DFT results

| formula | symmetry | system | experiment | method | remark | work function [eV] |
|---|---|---|---|---|---|---|
| monoclinic Nb2TaV2C5 | C2/m | (110)-oriented surface, t_film = 11.6 Å | - | r2SCAN+rVV10 | - | 4.3 |
| full-Heusler HfNi2Sn | Fm-3m | (110) surface, 6.6 Å film | - | r2SCAN+rVV10 | - | 4.3 |
| Au6Ag5Cu | Immm | (001) surface, 12.1 Å film | - | SG4 | - | 4.5 |
| orthorhombic Pt5RhTa6 | Immm | (001)-oriented surface, t_film = 5.9 Å | - | HISS | - | 4.7 |
| rhombohedral Pd3S2 | R32 | (10-11)-oriented surface, t_film = 8.7 Å | - | r2SCAN+SOC | - | 4.9 |
| tetragonal AuPtTi | P4/nmm | (101)-oriented surface, t_film = 9.3 Å | - | DFT-PBEsol | - | 5.0 |
| orthorhombic RuMo2Nb3 | Cmmm | (010)-oriented surface, t_film = 20.2 Å | - | HISS | - | 4.4 |
| Au2Ni4Si7 | - | thin (001)-oriented layer, approx. thickness 8 Å, Co instead of the outermost Ni | - | DFT-HSE06 | - | 4.8 |
| Sc2TeSe | P-6m2 | (11-20) surface, 7.7 Å film | - | DFT-PBEsol | - | 3.5 |
| LaZr2Ir2 | I4/mmm | (100) surface, 6.8 Å film | - | r2SCAN+SOC | - | 3.7 |
| tetragonal RuMnCaGe2 | I-4m2 | (100)-oriented surface, t_film = 8.0 Å | - | DFT-HSE06 | - | 4.0 |
| tetragonal Sn4CuCo | P4/mmm | (101)-oriented surface, t_film = 14.4 Å | - | DFT-HSE06 | doubtful: the cells may be in different spin or electronic states, so their differences needn't come from the stated change | 4.3 |
| ZnRh2Sr | - | thin (11-20)-oriented layer, ≈11-Å-thick layer with the outermost Rh substituted by Co, indices in the ordered crystal's lattice basis | - | DFT (LDA) | - | 3.1 |
| tetragonal Al4NiLa2Ge2 | I4/mmm | (101)-oriented surface, t_film = 12.4 Å | - | DFT-HSE06 | - | 3.4 |
| rhombohedral ThBaSb2 | R-3m | (10-10)-oriented surface, t_film = 9.3 Å | - | DFT-PBEsol | doubtful: the cells may differ in a second way, such as a distortion that only some of them made, so their differences needn't come from the stated change | 3.3 |
| HfPt3Pd4 | Immm | (100) surface, 9.8 Å film | - | DFT-PBEsol | - | 5.0 |
| Cu2La | - | thin (110)-oriented layer, approx. thickness 13 Å, Ge instead of the outermost Cu | - | vdW-DF-cx | - | 3.4 |
| tetragonal AlRh2Mg | P4/mmm | (110)-oriented surface, t_film = 6.4 Å | - | SCAN+rVV10 | - | 4.6 |
| rhombohedral AlCu2Co | R3m | (11-20)-oriented surface, t_film = 7.8 Å | - | DFT-PBEsol | - | 4.3 |
| Zr2ZnC | - | (001) film, about 9 Å thick (on the ordered crystal's own axes), with Li for the outermost Zn | - | DFT-PBEsol | - | 3.5 |
| AlB2-type YSi2 | - | (10-11)-oriented surface, t_film = 15.7 Å | YSi2 (phase not stated): work function 3.2 eV (thermionic emission) | DFT (LDA) | - | 4.2 |
| tetragonal AlInMg | P4/nmm | (100)-oriented surface, t_film = 10.8 Å | - | DFT-PBEsol | - | 3.9 |
| orthorhombic Ti2ScN2 | Immm | (010)-oriented surface, t_film = 6.2 Å | - | DFT-r2SCAN | - | 3.1 |
| tetragonal SnMg7 | I4/mmm | (100)-oriented surface, t_film = 8.9 Å | - | DFT-r2SCAN | - | 3.8 |